Computed values

formula	space group	system	functional	remark	result
In-Ga-Zn oxide (amorphous, 5:1:6 metal atomic ratio)	-	O atom (bonded to 1 In and 2 Zn; 3.83 Å from the defect) at an O vacancy (charge 0; the missing O was bonded to 1 In and 3 Zn; nearest metals In at 1.8 Å, Zn at 1.9 Å, Zn at 2.1 Å, Zn at 2.7 Å and Zn at 3.7 Å)	r²SCAN	not checked against measurements; a learned potential made the glass; with the core hole its sign may differ	initial-state O 1s binding-energy shift (relative to its element's mean in the defect-free film) -0.42 eV; initial-state O 1s binding-energy shift (relative to the same atom without the defect) -0.10 eV
reaction Cu(hfac)(cod)* → Cu(CF3C(O)CC(CF3)O)(cod)* + H* on Al/Cu-terminated θ-CuAl2(101)	-	cod: 1,5-cyclooctadiene, hfac: hexafluoroacetylacetonate	harmonic transition-state theory on rev-vdW-DF2	this method missed its lab check on barriers; the surface itself rearranges; the barrier may be too low, as DFT didn't follow the whole path; a much lower path may exist; it probably has a faster way to split	log10 of the forward rate constant in s⁻¹ (200 °C) -4.9; log10 of the forward rate constant in s⁻¹ (300 °C) -1.6; log10 of the forward rate constant in s⁻¹ (400 °C) 0.8; log10 of the backward rate constant in s⁻¹ (300 °C, per site at unit coverages) 3.4; log10 of the reaction probability per collision from the gas (300 °C) -0.1
wurtzite AlN	P63mc	Ca on Al's site next to Si on Al's site, in its lowest form at each charge	HSE	not checked against measurements	relaxation volume (charge 0) 8.6 Å³; slope of the formation energy with tensile biaxial strain in the (001) plane (charge 0) -221 meV/%; slope of the formation energy with tensile strain under uniaxial stress along [100] (charge 0, minimum over orientations) -100 meV/%; slope of the formation energy with tensile strain under uniaxial stress along [100] (charge 0, maximum over orientations) -67 meV/%
dissociation step *CHCHCCHCHCHCCH → *CHCCHCHCHCCH + *CH on the (100) facet of Rh	-	-	harmonic transition-state theory on RPBE//rev-vdW-DF2	-	log10 of the forward rate constant in s⁻¹ (200 °C) 1.5; log10 of the forward rate constant in s⁻¹ (300 °C) 3.6; log10 of the forward rate constant in s⁻¹ (400 °C) 5.1; log10 of the backward rate constant in s⁻¹ (300 °C, per site at unit coverages) -2.1
cubic CdTe	-	Ta$_{Cd}$	HSE	a further charge may be stable	lowest stable charge 0.00 e
(001)-oriented polar orthorhombic HfO$_2$ (space group Pca2_1) between short-circuited (110)-oriented molybdenum electrodes	-	8 cation planes thick, bcc Mo strained to fit the film, abrupt single-domain model, polarization counted from cubic fluorite, with 1/2 H added for each outermost cation at its top interface, polarized away from the top interface, at the interface that the polarization points away from	r²SCAN+rVV10	not checked against measurements	greatest height of the film's O beyond its outermost cations 1.69 Å
the aqueous oxidation of the Si-Ge bond of SiH(OH)2-GeH3 (a cluster model of SiGe) by H2O2 with HF	-	3 further explicit waters, etchant at 1 mol/L, its parts already together, multistep oxidation	r²SCAN-D4/SMD//B3LYP-D4	this method missed its lab check; the change with temperature is unreliable; ωB97M-V's barriers for Ge and SiGe are far above those from measured etch rates	log10 of the Eyring rate per bond in s⁻¹ (80 °C, 1 mol/L of preassociated etchant) 3.5
bond scission in SiH$_3$N(CH$_3$)$_2$* giving N(CH$_3$)$_2$* and SiH$_3$* on the Si-terminated (10$\bar{1}$2) facet of TaSi$_2$ bearing 11.8 Si adatoms per nm²	-	in-plane cell area 1.53 nm²	RPBE//rev-vdW-DF2	it binds differently on the clean surface	energy of the transition state less that on the clean surface, both relative to the gas 0.56 eV